Computed values

When the reaction O-H* + Ru(EtCp)2 → O-Ru(EtCp)* + EtCpH (Ru(EtCp)2 = bis(ethylcyclopentadienyl)ruthenium) at a full inhibitor layer of bis(dimethylamino)dimethylsilane (bound by SiMe2(NMe2)2 + H* → SiC4H12N* + C2H7N; 2.1 per nm²), less one molecule per cell, on amorphous SiO2 with 4.1 OH/nm² (1.45 nm² supercell) is calculated with rev-vdW-DF2//r2SCAN+rVV10 (remark: not checked against measurements; one patch of a glass that a learned potential made; the reference layer relaxed to a lower form; the slab has a lower form), the transition-state energy relative to the separated reactants is 1.27 eV, the ΔE‡ (from the adsorbed state) is 2.15 eV, the adsorbed-product state energy with respect to the isolated reactants is 0.71 eV and the ΔE_rxn (separated reactants → separated products) is 2.15 eV.

When a C atom (bonded to 3 H and Si; one of 3 alike) of intact adsorbed SiHMe3 on amorphous HfO2 with 6.7 OH groups/nm² (coverage = 0.84/nm2) is calculated with PBEsol ΔSCF on r2SCAN+rVV10 geometries (remark: its lab check passed, but had no case like this; one small patch, and a learned potential made the glass), the C 1s core-electron binding energy (CEBE) from the adsorbate-free substrate's vacuum level on a scale anchored to one measured line is 289.04 eV.

We ran PBE0-D3(BJ)//ωB97X-D3(BJ) on the gas-phase dissociative electron attachment e⁻ + MgH(tBu) → Mg(tBu)⁻ + H (remark: not checked against measurements) and found that its Eth (thermochemical, 0 K) is 1.72 eV.

We ran harmonic transition-state theory on optB88-vdW//rev-vdW-DF2 on Ir(C2H4)Cl2* → IrCl2* + C2H4* on Ir(111) (remark: the same calculation in rev-vdW-DF2 missed its lab check on barriers; a bond is so stretched that an adsorbate may be little more than its pieces) and found that its log10 of the reverse rate constant in s⁻¹ at 300 °C, per site at unit coverages is 6.3.

When gaseous GeH3(iPr) (name: isopropylgermane) is calculated with ωB97X-D3(BJ), the Ge(center)–H(ligand) distance is 1.542 angstrom, the Ge(center)–C(ligand) distance is 1.959 angstrom, the smallest ∠(C–Ge–H) is 109 degrees, the maximum bond angle θ(C-Ge-H) is 111 degrees and the angle subtended at Ge by two H atoms is 109 degrees.

We ran optB88-vdW//rev-vdW-DF2 on the surface reaction Al(CH3)2Cl_ads → Al(CH3)2_ads + Cl_ads on single-crystal Ni(111) (remark: the same calculation in rev-vdW-DF2 missed its lab check; a bond is so stretched that an adsorbate may be little more than its pieces; a pose with a barely broken bond is lower; the path may not begin at the reactant's pose; it probably has a faster way to split) and found that its activation barrier relative to the adsorbed reactant is 0.00 eV.

When the aqueous conversion of [Ge(H3SiO4)(OH)3] (tetrahedral, singlet, ligand bound by 1 O, protonated at O ×3) to [Ge(H3SiO4)(OH)3(H2O)] (trigonal bipyramidal, singlet, ligand bound by 1 O, protonated at O ×3) (balanced by liquid water; ligand, in any protonation state: silicate) is calculated with PBE0-D3(BJ)/SMD//B3LYP-D4 with no outer waters (remark: not checked against measurements), the standard ΔG at 25 °C is 23.1 kJ mol⁻¹.

We ran transition-state theory on optB88-vdW//r2SCAN+rVV10 on the reaction [C5H9O2]* + Ru(tmm)(CO)3 → [C5H9O2]Ru(tmm)(CO)2* + CO (Ru(tmm)(CO)3 = tricarbonyl(trimethylenemethane)ruthenium) at a full inhibitor layer of pivalic acid (bound by tBuCOOH → C5H9O2* + ½ H2; 3.8 per nm²) on bare ruthenium(0001) (surface cell area 1.57 nm², p = 10 Pa) (remark: not checked against measurements; from a constrained structure, not a true saddle; with estimated vibrations) and found that its common logarithm of the forward reaction rate coefficient (per second, from the adsorbed state) at 250 °C is -21.5.

We ran r²SCAN on an O atom (bonded to 4 Zn; 3.87 Å from the defect) at interstitial H (charge -1; as H on metal; nearest metals Ga at 1.6 Å, Zn at 2.6 Å, Zn at 2.9 Å, Zn at 3.0 Å and Zn at 3.0 Å) in amorphous In-Ga-Zn oxide (In:Ga:Zn = 1:1:4) (remark: not checked against measurements; a learned potential made the glass; usually not the lowest form at this charge; without the cell's charged background, about 0.2 eV higher per unit of positive charge; with the core hole its sign may differ) and found that its initial-state O 1s core-level binding energy shift relative to the O average in the defect-free film is 0.10 eV and its initial-state O 1s core-level shift (CLS) from the same atom's binding energy in the pristine structure is 0.00 eV.

We ran B3LYP-D4/C-PCM on the silicon nitride cluster model SiF3-NHSiH3 in the second intermediate state of its Si–N bond-breaking reaction with NH3 in water (3 further explicit waters, etchant at 1 mol/L, associative path; at this point: adduct) and found that its distance between the central Si and the leaving N is 1.962 angstrom, its Si-O bond length (entering group) is 1.635 angstrom and its new bond–leaving group bond angle is 88 degrees.

When a P4mm PbTiO3(001) slab between two SrO-terminated SrRuO3(001) electrodes held at the same potential (17 cation planes thick, ending in TiO2, cubic perovskite SrRuO3 strained to fit the film, abrupt single-domain model, with Al in place of all the outermost cations at its top interface, polarized toward the top interface, reached by spontaneous reversal from the opposite polarity) is calculated with r2SCAN+rVV10 (remark: the same calculation in HSE06 missed its lab check; sensitive to spin; carriers spilled into the film in r2SCAN+rVV10, so barriers and fields reflect a pinned band edge, not the interface), the electron Schottky barrier height with polarization pointing away from the interface is 2.06 eV, the electron Schottky barrier height with polarization pointing toward the interface is 1.12 eV, the hole injection barrier at the electrode from which the polarization points away is -0.06 eV and the Schottky barrier for holes ΦBp (P toward the contact) is 0.89 eV.

When a substitutional Zn dopant (Zn(Si)) in Si (charge -1, spin 1/2, about Cs symmetry, nucleus: Si with 4 Si at 2.36 Å, 7.73 Å from the atom with the most spin, mean of 2 alike) is calculated with HSE, the Voronoi atomic spin population ρ is 0.012 electrons, the s-orbital spin population in the atom's PAW sphere is 0.001 electrons, the spin-up minus spin-down p occupation in the atom's PAW sphere is 0.005 electrons and the atomic d spin population ρd (PAW sphere) is 0.001 electrons.

When solid Sc(C5HMe4)2(allyl) (C5HMe4 has SMILES Cc1c(C)c(C)[cH-]c1C) (molecular crystal in the P21/c structure, primitive cell of 4 formula units) is calculated with r2SCAN+rVV10//rev-vdW-DF2 (remark: the same calculation in rev-vdW-DF2 missed its lab check on differences between like compounds), the electronic sublimation energy (no vibrational corrections) is 132.3 kJ mol⁻¹ and the estimated sublimation enthalpy ΔH_sub at 298 K (static ΔE_sub − 2RT) is 127.4 kJ mol⁻¹.

When Mg solute at the Σ5(310)[001] STGB in bcc Mo (one segregated atom for every 0.78 nm² of boundary) is calculated with GGA-PBEsol (remark: the same calculation in r2SCAN missed its lab check), the ΔE_seg for the most stable segregation site, bulk Mo substitutional reference (negative = attractive) is -0.19 eV.

We ran RPBE//rev-vdW-DF2 on AlCl-covered Al/Co-terminated CoAl(110) (surface cell area 0.91 nm²) (remark: not checked against measurements; lies above a mixture of thinner and denser layers in rev-vdW-DF2) and found that its mean energy of adsorption per adsorbed species at 2.2 nm⁻² (more negative = stronger binding, zero = unbound) is -2.63 eV, its mean energy of adsorption per adsorbed species at 3.3 nm⁻² (more negative = stronger binding, zero = unbound) is -2.62 eV, its mean energy of adsorption per adsorbed species at 4.4 nm⁻² (more negative = stronger binding, zero = unbound) is -2.63 eV and its mean energy of adsorption per adsorbed species at 5.5 nm⁻² (more negative = stronger binding, zero = unbound) is -2.55 eV.

We ran scalar-relativistic r2SCAN on an isolated F⁰–Ca⁰ atom pair (different orbitals for different spins, lowest state found) and found that its Nα − Nβ at R = 0.125 Å is 1, its Nα − Nβ at R = 0.15 Å is 1, its Nα − Nβ at R = 0.2 Å is 1, its Nα − Nβ at R = 0.25 Å is 1, its Nα − Nβ at R = 0.3 Å is 1 and its Nα − Nβ at R = 0.35 Å is 1.

When the gas-phase reaction GaH2(OtBu) → GaH2(OH) + Me2C=CH2 is calculated with transition-state theory on ωB97M(2)//PBE0-D3(BJ) (remark: not checked against measurements), the log10(k∞/s⁻¹) at 200 °C is -13.7, the log10(k∞/s⁻¹) at 300 °C is -8.8 and the log10(k∞/s⁻¹) at 400 °C is -5.4.

When the decomposition of chemisorbed or physisorbed SiH2Cl2 to surface-bound SiHCl2 and H on Ni/Si-terminated NiSi(111) is calculated with rev-vdW-DF2 (remark: this method missed its lab check), the activation barrier relative to the adsorbed reactant is 0.18 eV and the apparent activation energy relative to the gas-phase reactant is -0.22 eV.

When the reaction OH* + Hacac → acac* + H2O (Hacac = acetylacetone (enol)) on amorphous Al2O3 with 7.2 OH/nm² (1.11 nm² supercell) is calculated with r2SCAN+rVV10 (remark: this method missed its lab check on barriers; one patch of a glass that a learned potential made; the slab has a lower form), the ΔE‡ (from the adsorbed state) is 0.59 eV and the transition-state energy relative to the separated reactants is -0.85 eV.

We ran HSE on a vacancy–H defect pair (Va(Zn)–H(i)) in O1 Zn1 (charge +1, spin 1, about Cs symmetry, nucleus: Zn with 4 O at 1.94 to 2.01 Å, 2.01 Å from the atom with the most spin, mean of 2 alike, the higher in isotropic coupling's size of 2 such) (remark: the isotropic part lacks core polarization) and found that its a_iso(⁶⁷Zn) is -9.52 MHz and its b(⁶⁷Zn) (hyperfine convention A∥ = a + 2b) is -0.92 MHz.

When (Zn, Hf) co-doped layered hexagonal GaN with 4.17% Zn and 4.17% Hf on the cation sites, layers held flat (0 GPa, Ga44Zn2Hf2N48 quasirandom supercell, single configuration) is calculated with DFT-LDA (remark: the same calculation in HSE06 missed its lab check), the theoretical band-gap energy (counting any defect levels) is 1.61 eV.

When tetragonal (P42/nmc) ZrO2 co-doped with 12.5 at.% Gd and 12.5 at.% Nb (cation basis) (0 GPa, Zr24Gd4Nb4O64 quasirandom supercell, single configuration) is calculated with GGA-PBEsol (remark: the same calculation in r2SCAN+rVV10 missed its lab check), the average low-frequency dielectric constant at constant strain is 38.4, the lowest principal static dielectric constant at constant strain is 25.2, the middle principal static relative permittivity at fixed strain is 43.6 and the maximum principal static dielectric constant, strain-clamped is 46.5.

When an extra H atom in amorphous Ta50N32O18 (in one cell, at the highest saddle of the easiest endless path, with nearby atoms Ta 1.83, Ta 1.84, Ta 1.89, O 2.10 Å away, without zero-point energy) is calculated with r²SCAN (remark: not checked against measurements; for H in metallic glasses such barriers are mostly above the measured ones; a learned potential made the glass), the per-atom permeation barrier relative to gaseous H2 is 0.73 eV and the diffusion energy barrier is 1.25 eV.

When the gas-phase reaction Al(EtCp) → Al(CH3) + cyclo[C(CH2)CHCHCHCH] is calculated with transition-state theory on r2SCAN-D4//PBE0-D3(BJ) with Lindemann falloff (remark: the same calculation in ωB97M-V missed its lab check on main-group rates; the saddle lies below the separated products), the log10 k (s⁻¹) at 300 °C in 100 Pa N2 is -8.0.